DFT results

crystal, case, method, remark, result
diamond (carbon), "N substitutional (NC), spin magnetic moments of 0 and 1 μB in charge states +1 and 0, respectively", hybrid DFT (HSE06), -, generalised configuration coordinate offset ΔQ between the +1 and 0 charge states 1.43 amu^½ Å; largest single-atom relaxation between charge states +1 and 0 0.25 Å
clean NiAl(110) surface, "ordered monolayer of the thiol C18H38S (R-SH → RS* + ½ H2, R = octadecyl), 2-molecule cell, 3.46 molecules/nm²", rev-vdW-DF2, not checked against measurements, "grafting energy per molecule from the vapour onto the ungrafted surface (favourable when negative) -2.62 eV; areal reaction energy ΔE/A (uncoated surface and gas as reference, ΔE < 0 favorable) -9.1 eV/nm²; bare-substrate work function 4.91 eV"